Calculated properties

We ran rev-vdW-DF2 on Sc(CH3NC(CH3)NCH2)(Me-amd)2 adsorbed on Al/Sc-terminated Al3Sc(111) (Me-amd: N,N'-dimethylacetamidinate) and found that its minimum adsorbate–surface Sc–Al distance is 2.97 angstrom, its minimum Sc-Sc bond length between adsorbate and surface is 3.66 angstrom, its minimum adsorbate–surface C–Al distance is 2.25 angstrom, its minimum adsorbate–surface C–Sc distance is 2.53 angstrom, its minimum adsorbate–surface H–Sc distance is 2.25 angstrom and its minimum adsorbate–surface N–Al distance is 1.98 angstrom.